First-principles data

PBE+rVV10L run on Cd2SSe [P-4m2], under biaxial strain of -3.6% in the (001) plane, other dimensions fixed finished: orientationally averaged effective hole mass (harmonic average) = 0.204 m_e